Calculated properties

Task: estimate the HSE06 result for interstitial C near the interface of amorphous HfO2 on amorphous InGaZn4O7 (4.3 Å into the amorphous HfO2 from interface 1, bonded to 3 O at charge +4, bonded to 1 Hf + 2 O at charge +2) (remark: one site in one model).
Answer: net spin moment, q = +2 0.00 μ_B, shortest bond length of the C atom, to O, charge state +2 1.249 Å and IAO charge of the C atom, charge state +2 0.20 e

Q: What does HSE06 give for an O vacancy with added H near the interface of amorphous ZrO2 on amorphous Al2O3 (0.1 Å into the amorphous Al2O3 from interface 1) (remark: one site in one model)?
A: The net spin moment, q = -1 is 0.00 μ_B, the shortest bond length of the H atom, to Zr, charge state -1 is 1.957 Å and the IAO charge of the H atom, charge state -1 is -0.25 e.

Q: What does HSE06 give for an O vacancy with added 2 F near the interface of amorphous HfO2 on amorphous SiO2 (5.5 Å into the amorphous HfO2 from interface 1) (remark: one site in one model)?
A: The net spin moment, q = 0 is 0.00 μ_B.

Q: What does HSE06 give for an interstitial C atom close to the interface between Al2O3 and 4H-SiC(0001) (interface 1, 4H-SiC (0001) (Si face)/amorphous Al2O3, d = 1.1 Å into the Al2O3, in the +2 charge state bonded to 1 Al + 2 O, in the -2 charge state to 3 Al + 1 O) (remark: one site in one model)?
A: The net spin moment, q = +1 is 1 μ_B, the shortest bond length of the C atom, to O, charge state +1 is 1.169 Å, the IAO charge of the C atom, charge state +1 is 0.05 e and the Hirshfeld spin on the main spin-bearing atom, C, q = +1 is 0.35 μ_B.